{"formula": "clean RuAl(110)", "case": "surface Ru atom (bonded to 6 Al and 4 Ru, and to 2 C of the adsorbate; 0.2 Å above the adsorbate-free surface's top heavy atom; one of 2 alike) beside intact adsorbed aniline, θ = 1.00 nm⁻²", "xc": "RPBE ΔSCF on r²SCAN+rVV10 geometries", "remark": "its lab check passed, but had no case like this; its calibration, in a metal, may not carry over", "Ru 3d5/2 core-level binding energy (CLBE, Fermi-level reference, aligned to one measured peak) [eV]": 278.91}
{"formula": "bare Ru(0001)", "case": "surface Ru atom (bonded to 9 Ru, and to O of the adsorbate; level with the adsorbate-free surface's top heavy atom; one of 3 alike) beside intact adsorbed Si(OEt)4, coverage 0.99 per nm²", "xc": "PBEsol ΔSCF on r²SCAN+rVV10 geometries", "remark": "its lab check passed, but had no case like this", "Ru 3d5/2 core-level binding energy (CLBE, Fermi-level reference, aligned to one measured peak) [eV]": 279.79, "Ru 3d5/2 BE shift from the substrate signal [eV]": -0.20}